First-principles data

baddeleyite-type HfO2, Hf-site W paired with Hf-site Al, charge -1, spin 1, about C1 symmetry, nucleus: O with 1 W at 2.14 Å and 3 Hf at 2.15 to 2.26 Å, 2.14 Å from the atom with the most spin by HSE06 → a_iso(¹⁷O) 0.65 MHz, uniaxial hyperfine constant b of the oxygen-17 nucleus (A∥ = a + 2b) 2.30 MHz, ¹⁷O quadrupolar coupling constant CQ -1.95 MHz, EFG asymmetry parameter η 0.17, ∫(ρ↑ − ρ↓) dV over the atom's Voronoi cell 0.066 electrons, site-projected net spin of p character (PAW sphere) 0.017 electrons
wurtzite ZnO (P63mc), Ni on Zn's site, charge 0, spin 1, about Cs symmetry, nucleus: O with 3 Zn at 1.96 to 1.97 Å and 1 Ni at 1.99 Å, 1.99 Å from the atom with the most spin by HSE06 (remark: rough, as it's sensitive to the k-mesh) → a_iso(¹⁷O) -1.10 MHz, uniaxial hyperfine constant b of the oxygen-17 nucleus (A∥ = a + 2b) 1.13 MHz
c-In2O3, In-site Ti paired with In-site Mg, charge +1, spin 1/2, on the In site with 6 O at a mean 2.18 Å and the In site with 6 O at a mean 2.19 Å, about C1 symmetry, nucleus: O with 1 Ti at 1.93 Å and 3 In at 2.32 to 2.48 Å, 2.25 Å from the atom with the most spin by DD-PBE0 on HSE06 geometries (remark: a lower, rearranged state exists) → a_iso(¹⁷O) -48.2 MHz, uniaxial hyperfine constant b of the oxygen-17 nucleus (A∥ = a + 2b) -49.9 MHz, ¹⁷O quadrupolar coupling constant CQ -3.96 MHz, ∫(ρ↑ − ρ↓) dV over the atom's Voronoi cell 0.307 electrons
θ-Al2O3 (C2/m), Al-site Mg paired with Al-site Mg, charge +1, spin 3/2, on the Al site with 4 O at a mean 1.77 Å and the Al site with 6 O at a mean 1.93 Å, about C1 symmetry, nucleus: O with 3 Al at 1.78 to 1.96 Å, 4.84 Å from the atom with the most spin by DD-PBE0 on HSE06 geometries → a_iso(¹⁷O) -16.2 MHz, uniaxial hyperfine constant b of the oxygen-17 nucleus (A∥ = a + 2b) -12.6 MHz, ¹⁷O quadrupolar coupling constant CQ -0.94 MHz, ∫(ρ↑ − ρ↓) dV over the atom's Voronoi cell 0.215 electrons
monoclinic O2Zr, vacant O site paired with Zr-site Al, charge 0, spin 1/2, on the O site with 3 Zr at a mean 2.09 Å, about C1 symmetry, nucleus: O with 1 Al at 1.85 Å and 2 Zr at 2.05 to 2.17 Å, 4.1 Å from the atom with the most spin by PBEsol on HSE06 geometries → a_iso(¹⁷O) -8.76 MHz, uniaxial hyperfine constant b of the oxygen-17 nucleus (A∥ = a + 2b) -0.91 MHz, ¹⁷O quadrupolar coupling constant CQ -1.14 MHz, ∫(ρ↑ − ρ↓) dV over the atom's Voronoi cell 0.021 electrons
ordered Hf0.5Zr0.5O2 (Pc), vacant O site paired with Hf-site Si, polar orthorhombic phase, Hf and Zr in alternate (001) planes, charge +1, spin 1/2, on the O site with 2 Hf and 2 Zr at a mean 2.19 Å, about C1 symmetry, nucleus: O with 2 Zr at 2.03 to 2.18 Å and 1 Hf at 2.09 Å, 3.5 Å from the atom with the most spin by DD-PBE0 on HSE06 geometries (remark: this charge is never the stable one) → a_iso(¹⁷O) -5.38 MHz, uniaxial hyperfine constant b of the oxygen-17 nucleus (A∥ = a + 2b) -2.58 MHz, ¹⁷O quadrupolar coupling constant CQ 1.82 MHz, ∫(ρ↑ − ρ↓) dV over the atom's Voronoi cell 0.031 electrons
cubic O3Y2, Y-site Zr paired with Y-site Zr, charge -1, spin 1/2, on the Y site with 6 O at a mean 2.28 Å and the Y site with 6 O at a mean 2.28 Å, about C1 symmetry, nucleus: O with 2 Zr at 2.16 to 2.33 Å and 2 Y at 2.27 to 2.30 Å, 2.16 Å from the atom with the most spin by HSE06 → a_iso(¹⁷O) -6.29 MHz, uniaxial hyperfine constant b of the oxygen-17 nucleus (A∥ = a + 2b) -3.55 MHz, ¹⁷O quadrupolar coupling constant CQ -0.82 MHz, EFG asymmetry parameter η 0.80, ∫(ρ↑ − ρ↓) dV over the atom's Voronoi cell 0.055 electrons, integrated s spin density inside the atomic PAW sphere 0.001 electrons
rutile O2Ti, Ti-site Os, charge +2, spin 1, about C2h symmetry, nucleus: O with 1 Os at 1.95 Å and 2 Ti at 2.00 to 2.01 Å, 1.95 Å from the atom with the most spin, mean of 2 alike by DD-PBE0 on HSE06 geometries → a_iso(¹⁷O) -2.66 MHz, uniaxial hyperfine constant b of the oxygen-17 nucleus (A∥ = a + 2b) 5.83 MHz, ¹⁷O quadrupolar coupling constant CQ -3.67 MHz, ∫(ρ↑ − ρ↓) dV over the atom's Voronoi cell 0.141 electrons
MgO (Fm-3m), Mg-site Ni, charge -1, spin 1/2, about D2h symmetry, nucleus: O with 5 Mg at 1.98 to 2.08 Å and 1 Ni at 2.26 Å, 2.26 Å from the atom with the most spin, mean of 2 alike by DD-PBE0 on HSE06 geometries → a_iso(¹⁷O) -3.92 MHz, uniaxial hyperfine constant b of the oxygen-17 nucleus (A∥ = a + 2b) -1.80 MHz, ¹⁷O quadrupolar coupling constant CQ 0.00 MHz, ∫(ρ↑ − ρ↓) dV over the atom's Voronoi cell 0.002 electrons
tetragonal GeO2, Ge-site Rh, charge +1, spin 1, about D2h symmetry, nucleus: O with 3 Ge at 1.88 to 1.90 Å, 3.92 Å from the atom with the most spin, mean of 8 alike by r2SCAN on HSE06 geometries (remark: in a test radical the isotropic part was over 25% off the all-electron value) → a_iso(¹⁷O) -0.74 MHz, uniaxial hyperfine constant b of the oxygen-17 nucleus (A∥ = a + 2b) -0.80 MHz
beta-Ga2O3, O-site S paired with Ga-site Li, charge -1, spin 1/2, on the Ga site with 4 O at a mean 1.84 Å and the O site with 3 Ga at a mean 1.91 Å, about Cs symmetry, nucleus: O with 3 Ga at 1.83 to 1.95 Å, 2.96 Å from the atom with the most spin, mean of 2 alike by DD-PBE0 on HSE06 geometries (remark: this charge is never the stable one) → a_iso(¹⁷O) -8.51 MHz, uniaxial hyperfine constant b of the oxygen-17 nucleus (A∥ = a + 2b) -3.97 MHz, ¹⁷O quadrupolar coupling constant CQ 5.66 MHz, ∫(ρ↑ − ρ↓) dV over the atom's Voronoi cell 0.023 electrons
ZrSiO4 (I41/amd), Al on Si's site next to Y on Zr's site, charge -1, spin 1/2, about Cs symmetry, nucleus: O with 1 Si at 1.63 Å and 2 Zr at 2.13 to 2.31 Å, 2.74 Å from the atom with the most spin, mean of 2 alike by r2SCAN on HSE06 geometries (remark: in a test radical the isotropic part was over 25% off the all-electron value) → a_iso(¹⁷O) -7.75 MHz, uniaxial hyperfine constant b of the oxygen-17 nucleus (A∥ = a + 2b) -7.55 MHz
alpha-quartz O2Si, Si-site Re, charge 0, spin 1/2, about C2 symmetry, nucleus: O with 1 Si at 1.62 Å and 1 Re at 1.89 Å, 1.89 Å from the atom with the most spin, mean of 2 alike by DD-PBE0 on HSE06 geometries → a_iso(¹⁷O) -2.57 MHz, uniaxial hyperfine constant b of the oxygen-17 nucleus (A∥ = a + 2b) -11.3 MHz, ¹⁷O quadrupolar coupling constant CQ -4.78 MHz, ∫(ρ↑ − ρ↓) dV over the atom's Voronoi cell 0.061 electrons
hexagonal La2O3 (P-3m1), La-site Zr paired with La-site Y, charge 0, spin 1/2, about Cs symmetry, nucleus: O with 1 Zr at 2.12 Å, 1 Y at 2.25 Å and 2 La at 2.43 Å, 2.12 Å from the atom with the most spin by HSE06 (remark: this charge is never the stable one) → a_iso(¹⁷O) -3.95 MHz, uniaxial hyperfine constant b of the oxygen-17 nucleus (A∥ = a + 2b) -4.53 MHz, ¹⁷O quadrupolar coupling constant CQ -0.54 MHz, EFG asymmetry parameter η 0.70, ∫(ρ↑ − ρ↓) dV over the atom's Voronoi cell 0.065 electrons, integrated s spin density inside the atomic PAW sphere 0.001 electrons
hafnon (HfO4Si), Hf-site Y paired with O-site N, charge 0, spin 1, about Cs symmetry, nucleus: O with 1 Si at 1.62 Å, 1 Hf at 2.18 Å and 1 Y at 2.25 Å, 2.67 Å from the atom with the most spin by HSE06 → a_iso(¹⁷O) -4.65 MHz, uniaxial hyperfine constant b of the oxygen-17 nucleus (A∥ = a + 2b) -1.56 MHz, ¹⁷O quadrupolar coupling constant CQ -3.04 MHz, EFG asymmetry parameter η 0.72, ∫(ρ↑ − ρ↓) dV over the atom's Voronoi cell 0.018 electrons, integrated s spin density inside the atomic PAW sphere 0.001 electrons
rutile O2Sn (P4_2/mnm), Sn-site Zn paired with Sn-site Ta, charge +1, spin 1, about C1 symmetry, nucleus: O with 2 Sn at 2.15 to 2.16 Å and 1 Zn at 2.31 Å, with the most spin by PBEsol on HSE06 geometries (remark: not a gapped ground state in this method) → a_iso(¹⁷O) -10.8 MHz, uniaxial hyperfine constant b of the oxygen-17 nucleus (A∥ = a + 2b) -42.5 MHz, ¹⁷O quadrupolar coupling constant CQ -6.26 MHz, ∫(ρ↑ − ρ↓) dV over the atom's Voronoi cell 0.603 electrons